Crystal, Symmetry, Case, Method, Remark, Result
InGaMgO4, #160, "ε_biax = +1.6% in the (0001) plane, all other strains zero", DFT-LDA, doubtful, directional harmonic mean hole mass ⟨1/mh*⟩⁻¹ 2.907 m0
MnFeGe, #59, under biaxial strain of +1.6% in the (001) plane, optB88-vdW, -, total magnetic moment per atom 1.60 Bohr magnetons per atom
PbSnZn2Te4, C2/m, -, HSE06 hybrid DFT, -, DOS within ~0.2 eV of EF 0.127 states/eV per atom
LaCe2Fe3Ge9, Fmm2, "+1.5% biaxial strain in the (001) plane, other dimensions held", r2SCAN meta-GGA, -, DOS within ~0.4 eV of EF 1.236 states/eV per atom; ΔE vs. the undeformed cell 6.402 meV atom⁻¹; mean in-plane stress (negative in compression) 3.539 GPa
LiCdInTe2Se, P1, P1 order with 56% unlike pairs, DFT (PBEsol), -, average volume per atom 30.6 Å^3/atom
La3Ni2N6, #139, under 1.5 GPa pressure, PBEsol+DMFT, -, maximum long-time d-shell magnetic moment in the paramagnetic phase 0.000 μ_B; max. instantaneous d moment 1.105 μ_B; mass enhancement m*/m 1.036
HfSi5N8, #82, "ε_biax = +3% in the (001) plane, all other strains zero", B3PW91, -, theoretical E_gap 4.81 eV
indium sesquioxide, #36, under biaxial strain of +1.5% in the (001) plane, r2SCAN meta-GGA, -, ΔE vs. the undeformed cell 2.782 meV atom⁻¹; mean in-plane stress (negative in compression) 1.532 GPa
GeCu2O4, #15, under biaxial strain of -1% in the (110) plane, PBEsol+DMFT, -, maximum long-time d-shell magnetic moment in the paramagnetic phase 0.858 μ_B; max. instantaneous d moment 0.940 μ_B
HfZr3Se12, Cm, "+3% uniaxial strain along [010], other dimensions held", r²SCANh, -, theoretical direct band gap 1.658 eV
Nb2Ru3Sn2, #160, -, mTASK, -, average electron effective mass 0.26 m0
C2H8Cl2N4O2Zn, #2, -, DD-RSH-CAM, -, theoretical direct band gap 8.982 eV